DFT results

With transition-state theory on rev-vdW-DF2//r2SCAN+rVV10, we obtain for the reaction Mo-[C3H7Si]* + MoO2Cl2 → Mo-MoOCl2(O[C3H7Si])* at a full inhibitor layer of trichloro(propyl)silane (bound by Si(nPr)Cl3 → SiC3H7* + 3 Cl*; 2.0 per nm²) on clean (110) surface of molybdenum (1.54 nm² periodic slab, gas held at 10 Pa) (remark: not checked against measurements; from a constrained structure, not a true saddle; the product can fall back, so it assumes a further step that takes 1 s; the top may be a constrained point on the way into the layer; with estimated vibrations) a log₁₀ of the net reaction rate per surface site (s⁻¹) at 250 °C, side reactions ignored of -2.3, a log₁₀ of the net reaction rate per surface site (s⁻¹) at 400 °C, side reactions ignored of -5.0 and a log₁₀ of the net reaction rate per surface site (s⁻¹) at 550 °C, side reactions ignored of -6.6.

Calculations on B_{Si}-Cr_{i} in diamond cubic silicon (space group Fd-3m, #227) (charge +1, spin 2, about Cs symmetry, nucleus: Si with 1 B at 2.09 Å and 3 Si at 2.39 Å, 4.32 Å from the atom with the most spin) with r2SCAN on HSE06 geometries yield a N↑ − N↓ in the atom's Voronoi cell of 0.002 electrons.

Calculations on tetragonal (P42/nmc) HfO2:Yb with Yb at a cation-site fraction of 6.25% and compensating V_O at an O-site fraction of 1.56% (fully relaxed, single Hf30Yb2O63 SQS) with r2SCAN+rVV10 yield a density of 10.547 g/cm3 and an effective polar phonon frequency ω_eff of 172 1/cm.

With ωB97M-V//ωB97X-D3(BJ), we obtain for cleavage of the Te(SH)–H bond in gas-phase TeH(SH) (remark: not checked against measurements) a bond dissociation energy (BDE) at 0 K of 2.56 eV.

Calculations on a (10-10) slab in vacuum with 6 cation layers cleaved from bulk wurtzite ZnO (space group P6_3mc) (pristine surfaces, 2D lattice optimized, areas of the initial as-cut cell) with one-shot HSE06 on r2SCAN+rVV10 orbitals and geometries (remark: not checked against measurements; the k-mesh can miss a band edge) yield an electron affinity E_vac − E_C (bulk E_C, avg. of both faces) of 4.71 eV.

Calculations on HfCp2Cl2 adsorbed on bare β-Mo2N(001) (coverage 0.69 per nm², reacted: split into HfC10H10Cl (on Mo) and Cl (on Mo), 1 Hf-Cl bond opened) with r2SCAN+rVV10 (remark: this method missed its lab check; the surface is metastable, as it has a lower form; other products may be lower) yield a reaction energy for chemisorption from the gas, with reaction at the surface (negative = exothermic) of -2.73 eV.

Calculations on amorphous Si3N4 (NH2: 4.3 nm⁻², NH: 4.3 nm⁻²) with r2SCAN on r2SCAN+rVV10 geometries (remark: one small patch, and a learned potential made the glass; the surface is metastable, as it has a lower form) yield an optical dielectric constant ε_∞ at the center of a thin slab, perpendicular to the surface of 4.1.

With r2SCAN+rVV10, we obtain for the reaction O-H* + MoF6 → O-MoF5* + HF at a full inhibitor layer of (dimethylamino)trimethylsilane (bound by SiMe3(NMe2) + H* → SiC3H9* + C2H7N; 2.8 per nm²), less one molecule per cell, on OH-terminated amorphous SiO2 (4.1 OH nm⁻²) (1.45 nm² surface unit cell) (remark: not checked against measurements; one patch of a glass that a learned potential made; the slab has a lower form) a transition-state level, with the zero of energy at the separated reactants of 0.52 eV, a barrier height measured from the adsorbed state of 0.93 eV, an energy of the adsorbed products relative to the separated reactants of -0.17 eV and an overall energy change of reaction from isolated reactants to isolated products of 0.18 eV.

With r2SCAN on HSE06 geometries, we obtain for B_{C}-B_{C} in 4H-silicon carbide (4H polytype, charge +1, spin 1/2, on the quasi-cubic site of C and the quasi-cubic site of C, about C1 symmetry, nucleus: C with 4 Si at 1.88 to 1.90 Å, 3.24 Å from the atom with the most spin) (remark: probably depends on the cell's size; in a test radical the isotropic part was over 25% off the all-electron value) an isotropic ¹³C hyperfine coupling constant of 6.76 MHz and a dipolar part of the ¹³C hyperfine interaction, (A∥ − A_iso)/2 of 4.48 MHz.

Calculations on a single Cl-for-N substitution at an inner site of unsupported monolayer MoSi2N4 with HSE yield a q at E_F = E_VBM + E_g/2 of 0.00 e, a q_max (stable charge states) of 1 e and a smallest stable q (signed) of 0.00 e.

With r2SCAN-D4//PBE0-D3(BJ), we obtain for the gas-phase reaction BCl2(NMe2) → BHCl2 + MeN=CH2 (remark: not checked against measurements) a reaction enthalpy at 298 K of 233.2 kJ/mol.

With harmonic transition-state theory on r2SCAN+rVV10//rev-vdW-DF2, we obtain for the reaction Ir(acac)(CO)2* → Ir(CH3C(O)CC(CH3)O)(CO)2* + H* on Ir(111) precovered with 2.5 acac per nm² (1.61 nm² cell, acac: acetylacetonate) (remark: the same calculation in rev-vdW-DF2 missed its lab check on clean surfaces' barriers; may be too fast, as any rise to the separated fragments isn't counted) a log10 k_fwd (s⁻¹) at 200 °C of 6.2, a log10 k_fwd (s⁻¹) at 300 °C of 7.2, a log10 k_fwd (s⁻¹) at 400 °C of 7.9 and a log10 of the probability of reaction per impinging gas molecule at 300 °C, provided the layer does not block it of 0.0.

Calculations on the aqueous-phase hydrolysis of the Si-O linkage by H3O⁺ in the Si(OSiH3)(OH)2-OSiH3 cluster representing SiO2 (1 M etchant plus 3 more explicit water molecules, associative channel, second alternative to the lowest channel identified) with ωB97M-V/C-PCM//B3LYP-D4 (remark: this method missed its lab check; probably too high, as the hydronium must stay beside the bond) yield a ΔG‡ at 25 °C (maximum rise in G from the reactants or any prior minimum) of 99.5 kJ/mol.

Calculations on the gas-phase reaction ScI2 → ScI + I with a collision-limit estimate on ωB97M-V//PBE0-D3(BJ) (remark: not checked against measurements; spin-contaminated; a ground state's spin is unsure) yield a log10(k∞,max/s⁻¹) at 200 °C of -23.1, a log10(k∞,max/s⁻¹) at 300 °C of -16.4 and a log10(k∞,max/s⁻¹) at 400 °C of -11.8.

Calculations on an In atom (neighbours O at 2.05, 2.07, 2.09 and 2.11 Å; H at 1.93 Å; nearest metal Zn at 3.11 Å; 1.93 Å from the defect) at interstitial H (charge -1; as H on metal; nearest metals In at 1.9 Å, In at 2.3 Å, Zn at 2.6 Å, Zn at 2.9 Å and In at 3.2 Å) in amorphous In-Zn oxide (In:Zn = 5:1) with r2SCAN ΔSCF (remark: not checked against measurements; a learned potential made the glass; usually not the lowest form at this charge; without the cell's charged background, about 0.2 eV higher per unit of positive charge) yield an In 3d chemical shift in binding energy, referenced to the average of all In sites in the defect-free film of -0.77 eV.

With rev-vdW-DF2//r2SCAN+rVV10, we obtain for the removal of one surface atom as AlO(g) on initially clean Al(111) after adsorption of 4.8 O atoms per nm² (surface unit cell of 0.83 nm²) (remark: not checked against measurements; an upper bound) a lowest-energy removal cost among the sites examined, any ligands taken off the surface of 5.80 eV.

With r2SCAN+rVV10//rev-vdW-DF2, we obtain for CCHCCO on Ru(10-11) (remark: the same calculation in rev-vdW-DF2 missed its lab check) a formation energy w.r.t. CH4(g) + H2O(g) + H2(g) of 4.70 eV.

With HSE06 on r2SCAN+rVV10 geometries, we obtain for Ca-doped polar orthorhombic Hf0.5Zr0.5O2 (Pca2₁) with Ca on 3.12% of cation sites and charge-compensating vacancies on 1.56% of O sites (film orientation (001), biaxial strain +2%, one Zr16Hf15CaO63 SQS, switching path: uniform, polar ↔ spacer layer swap) a calculated E_g (at the transition state) of 5.16 eV.

Calculations on the gas-phase ion-pair formation e⁻ + Fe(CO)4(OH2) → Fe(CO)3(OH2)⁻ (as loosely held pieces) + CO⁺ + e⁻ with r2SCAN-D4//ωB97X-D3(BJ) (remark: not checked against measurements; the double hybrid and the other functionals disagree; a ground state's spin is unsure) yield a thermodynamic threshold energy at 0 K of 13.75 eV.

With a collision-limit estimate on ωB97M(2)//PBE0-D3(BJ) with Lindemann falloff, we obtain for the gas-phase reaction Rh(CH2CHCHCH2)Cp → RhCp + CH2CHCHCH2 (remark: not checked against measurements; the products need a change of spin) a decadic logarithm of the maximum rate coefficient in s⁻¹ at 300 °C in 100 Pa of N2 of -13.0.

Calculations on the reaction N-H* + AlMe2(OiPr) → N-AlMe(OiPr)* + CH4 (first ligand exchange) on NH2/H-terminated AlN(10-10), with one NH2 per surface Al and one H per surface N (surface cell area 0.93 nm²) with transition-state theory on r2SCAN+rVV10 (remark: this method missed its lab check on barriers; a higher saddle may lie on the way; other bonds change too) yield a log k (base 10, s⁻¹) referenced to the adsorbed state, T = 100 °C of -2.2, a log k (base 10, s⁻¹) referenced to the adsorbed state, T = 200 °C of 0.9, a log k (base 10, s⁻¹) referenced to the adsorbed state, T = 300 °C of 2.9 and a log k (base 10, s⁻¹) referenced to the adsorbed state, T = 400 °C of 4.2.

Calculations on Si_{Zr}-H_{i} in baddeleyite (zirconia) (charge -1, C1 symmetry, local vibrational mode: the 4th highest of 6, a bend or wag of H across its bond to Si) with r²SCAN (remark: its lab check passed, but had no case like this) yield a vibrational frequency in the harmonic approximation of 916 1/cm, an ω_harm (defect ²⁸Si → ³⁰Si) of 908 1/cm and a harmonic wavenumber after ¹⁶O → ¹⁸O isotopic substitution of one oxygen atom 1.63 Å from the defect's silicon of 908 1/cm.

Calculations on H at a vacancy trap on the B sublattice of hexagonal titanium diboride (TiB2) (space group P6/mmm, #191) with r2SCAN+rVV10 on rescaled r2SCAN geometries (remark: not checked against measurements) yield a log₁₀ c_v for 50% H trapping at 100 °C (c_v in vacancies per host atom) of -24.9, a log₁₀ c_v for 50% H trapping at 400 °C (c_v in vacancies per host atom) of -14.2 and a log₁₀ c_v for 50% H trapping at 800 °C (c_v in vacancies per host atom) of -9.3.

With GGA-PBEsol, we obtain for o-Hf0.5Zr0.5O2 (Pca2₁, polar) ((001) film, +2% biaxial strain, Hf16Zr16O64 SQS cell, homogeneous polarization switching via Pbcm with O crossing the cation planes) (remark: not checked against measurements) a barrier height for polarization switching of 155.6 meV per formula unit and a spontaneous polarisation along c, taken as half the switched charge of 69.8 μC/cm².

With r2SCAN + Boltzmann transport with a constant mean free path, we obtain for LuRhGe (space group Pnma) (r2SCAN structure, axes b < a < c) (remark: not checked against measurements) a three-axis average of the transverse orbital MR at a field-mean free path product of 100 T nm of 0.77 %, a three-axis average of the transverse orbital MR at a field-mean free path product of 1000 T nm of 24 %, an orbital contribution to the longitudinal magnetoresistance at Bλ = 100 T nm, averaged over x, y and z of 0.41 % and an orbital contribution to the longitudinal magnetoresistance at Bλ = 1000 T nm, averaged over x, y and z of 11 %.

With transition-state theory on HSE06-D3(BJ)//r2SCAN+rVV10 (no better than guessing on published processes), we obtain for the initial uptake of tricarbonyl(trimethylenemethane)ruthenium after the inhibitor ethanol (100 Pa; a full layer wherever it stays) on (100) face of Cu2O with 5.6 bridging OH groups per square nanometer, as a model of natively oxidized copper, against amorphous SiO2 with 4.1 OH groups per square nanometer (at 10 Pa precursor) (remark: r2SCAN+rVV10 missed its lab check on sticking probabilities; first steps on ideal surfaces, not a film's selectivity; one patch of a glass that a learned potential made; the reference surface relaxed to a lower form; the slab has a lower form; this approach missed its lab check on selectivity; uptake on oxidised Cu may be too low) a log10 of the uptake rate ratio, surface-oxidized Cu versus SiO2, 150 °C of -46.3.

With GGA-PBEsol, we obtain for antisite mixing between the sublattices of orthorhombic Al1 Hf1 (space group Cmcm, #63) (long-range order parameter S = 0.75, with 1 fully ordered and 0 fully disordered) (remark: a cell changed shape, which a film might not allow) a typical d_NN(Al–Al) of 2.65 angstrom, a typical distance d(Al–Hf) to the closest Hf atom of 2.84 angstrom and a typical d_NN(Hf–Hf) of 3.00 angstrom.

With transition-state theory on r2SCAN+rVV10, we obtain for the reaction Mo(NtBu)2(NMe2)2 → Mo(NtBu)2(NMe2)* + NMe2* (Mo(NtBu)2(NMe2)2 = bis(tert-butylimido)bis(dimethylamido)molybdenum) at a full inhibitor layer of butanethiol (bound by BuSH → C4H9* + S* + ½ H2; 2.7 per nm²) on clean (110) surface of tungsten (1.48 nm² periodic slab, gas held at 10 Pa) (remark: not checked against measurements; an unconfirmed saddle; the inhibitors move aside, over an unknown barrier; the product can fall back, so it assumes a further step that takes 1 s; with estimated vibrations) a log₁₀ of the net reaction rate per surface site (s⁻¹) at 150 °C, side reactions ignored of -19.5, a log₁₀ of the net reaction rate per surface site (s⁻¹) at 250 °C, side reactions ignored of -19.5 and a log₁₀ of the net reaction rate per surface site (s⁻¹) at 350 °C, side reactions ignored of -19.5.

Calculations on the reaction Si-H* + BCl3 → Si-Cl* + BHCl2 on H-covered Si0.5Ge0.5(100)-(2×1) in which both atoms of every dimer carry one H each (1.22 nm² periodic slab, gas held at 10 Pa) with transition-state theory on r2SCAN+rVV10 (remark: this method missed its lab check on sticking probabilities; one random arrangement of the alloy; with estimated vibrations) yield a log10 A (s⁻¹), reaction from the adsorbed state, 250 °C of 11.6 and a log10 k_fwd (k_fwd in s⁻¹, adsorbed reactant) at 250 °C of 5.8.

With HSE, we obtain for the point defect O_{Te} in trigonal tellurium (each chemical potential set to the energy per atom of the pure element) (remark: an unsure finite-size correction; not checked against measurements) a defect formation energy with E_F halfway between the VBM and CBM of 0.07 eV, a lowest-formation-energy charge state at midgap of 0.00 e, a formation energy in the 0 charge state with the Fermi level at the valence band maximum of 0.07 eV and a formation energy in the -2 charge state with the Fermi level at the valence band maximum of 1.05 eV.

Calculations on C2H5* → C2H4* + H* on Co(0001) with optB88-vdW//rev-vdW-DF2 (remark: the same calculation in rev-vdW-DF2 missed its lab check) yield an E_a from the adsorbed reactant of 0.23 eV.

With LAK + Boltzmann transport with a constant mean free path, we obtain for Nb3Ir (space group Pm-3n) (r2SCAN structure) (remark: the same calculation in r2SCAN missed its lab check; the mean Hall coefficient's sign depends on the scattering that is assumed) an ordinary low-field Hall coefficient R_H at 295 K (negative for electrons) of -0.248 ×10⁻¹⁰ m³/C.